Calculated properties

Q: What does DFT-r2SCAN give for Au8GaAl2 (space group C2/m)?
A: The volume is 17.3 Å³/atom.

Task: estimate the r2SCAN with spin–orbit coupling result for PtC8H12S4 (space group P-1).
Answer: valence spin splitting 0.00 meV, valence spin splitting coefficient α 0.00 eV Å, conduction spin splitting 0.00 meV and conduction spin splitting coefficient α 0.00 eV Å

Q: What does DFT-r2SCAN give for Rh3TlCs2F12 (space group R-3m, No. 166)?
A: The field gradient Vzz (Rh) is -12.5 ×10²¹ V/m² and the field gradient's asymmetry (Rh) is 0.00.

Q: What does r2SCAN+rVV10 give for YFrTe2 (space group R-3m, No. 166)?
A: The energy above hull is 0.0 meV/atom, the density is 5.92 g/cm³ and the formation energy with spin-orbit coupling is -1.627 eV/atom.